First-principles data

ZnMn2TiO6 (R3), +1.5% biaxial strain in the (0001) plane, other dimensions held; r2SCAN; maximum local spin moment 4.203 Bohr magnetons; energy relative to the unstrained structure 6.601 meV atom⁻¹; avg. in-plane stress (+ = tension) 6.749 GPa